Computed values

compound  space group  functional  remark  net moment [μB/atom]
Mn3(SeO3)4  P-1  r2SCAN+U+rVV10  the magnetic order is undecided  0.68